First-principles data

With DFT-r2SCAN, we obtain for V2BiGdO8 (space group I-4m2, no. 119) an avg. Bader charge (Gd) of 2.26 e, an avg. Bader charge (Bi) of 2.16 e, an avg. Bader charge (V) of 2.26 e and an avg. Bader charge (O) of -1.12 e. With r²SCAN+rVV10, we obtain for La8Sb5Te (space group I-4) an avg. Bader charge (La) of 1.29 e, an avg. Bader charge (Sb) of -1.77 e and an avg. Bader charge (Te) of -1.50 e.